Computed values

Formula & Case & Method & Remark & Result \\
\hline
bare, unpassivated (111) Cu₂O & F atom (bonded to 2 Cu of the surface) of reacted NF3 (split into NO (with O from the slab, with no bond to the surface) and 3 × F (on Cu)), 0.81 nm⁻² coverage & HSE06 ΔSCF on r2SCAN+rVV10 geometries & not checked against measurements; another termination may be more stable; the surface is metastable, as it has a lower form; includes a rearrangement of the slab; other products may be lower; less sure, as electrons probably drifted into a level that the hole pulls down & core-level F 1s binding-energy shift (relative to F bonded to N in gaseous NF3) -7.17 eV \\
bare, unpassivated (100) MgO & F atom (bonded to Mo; one of 2 alike) of intact adsorbed MoF6, 0.71 nm⁻² coverage & HSE06 ΔSCF on r2SCAN+rVV10 geometries & not checked against measurements; a bond of the surface opens; less sure, as electrons probably drifted into a level that the hole pulls down & core-level F 1s binding-energy shift (relative to F bonded to Mo in gaseous MoF6) -3.79 eV \\